Computed values

| compound | system | theory | remark | CTL (+1/-1) relative to the m-ZrO2 VBM [eV] | thermodynamic transition level (+1/-1) below the monoclinic ZrO2 CBM [eV] | Et − Ev (+1/-1), a-SiO2 [eV] | energy from the +1/-1 transition level up to the amorphous SiO2 CBM [eV] |
|---|---|---|---|---|---|---|---|
| H atom in an interstitial position near the boundary between monoclinic ZrO2(001) and amorphous SiO2 | 6.8 Å into the amorphous SiO2 from interface 2, bonded to 1 O at charge +1, bonded to 1 Si at charge -1 | HSE06 | one site in one model; its depth differs with its charge; this method missed its lab check | 4.32 | 0.89 | 4.92 | 2.55 |